CuGaTeSe (Cc) | r²SCAN | formation energy: -0.45 eV/atom
InBNAs (R3m) | MACE-MPA-0 (machine-learned potential) | formation energy: 0.18 eV/atom
ordered Zr0.5Ti0.5O2Br2 (C2) | HSE06+D3(BJ) | formation energy: -1.61 eV/atom
YCu3P (P4mm) | r²SCAN | formation energy: -0.57 eV/atom
LiBC (P-6m2) | HSE | formation energy: -0.42 eV/atom
TiNiGe (Pnma) | SOGGA | formation energy: -0.78 eV/atom
HfZrIn (P4/nmm) | PET-OMat-S (machine-learned potential) | formation energy: -0.12 eV/atom
AgPtCuAl (Pmmm) | AM05 | formation energy: -0.37 eV/atom
Au2ZrAl (P4/mmm) | r²SCAN | formation energy: -0.51 eV/atom
beta-BaZrF6 | DFT-LDA (remark: doubtful: it includes the strain energy of another functional's geometry) | formation energy: -4.13 eV/atom
InAl2NAs2 (P3m1) | rMS-RPBEl | formation energy: -0.28 eV/atom
RuPt3 (Pmmm) | r²SCAN | formation energy: 0.01 eV/atom
Au2SnBi2 (P21/m) | r²SCAN | formation energy: 0.02 eV/atom
LaIrGe (P4/nmm) | r²SCAN | formation energy: -0.87 eV/atom
CrWCl4F2 (P-1) | GGA-PBEsol | formation energy: -1.29 eV/atom
YScIn2N4 (C2/m) | WC (remark: doubtful: it includes the strain energy of another functional's geometry) | formation energy: -0.87 eV/atom
HfTaRh6 (P4/mmm) | HSE | formation energy: -0.87 eV/atom
CdBeSSe (Pmn21) | r²SCAN | formation energy: -0.87 eV/atom
Sc2GeTe (P63/mmc) | DFT-LDA (remark: doubtful: it includes the strain energy of another functional's geometry) | formation energy: -1.12 eV/atom
PdAg2 (P-3m1) | HSE | formation energy: -0.08 eV/atom
Y3C2 (R-3m) | rVV10 | formation energy: -0.35 eV/atom
Ga2AlB2P5 (R3m) | vdW-DF-cx | formation energy: -0.22 eV/atom
Hf2TaNi (P4/mmm) | GGA-PBEsol | formation energy: -0.17 eV/atom
TiRuCN (I-4m2) | vdW-DF3-opt1 | formation energy: -0.44 eV/atom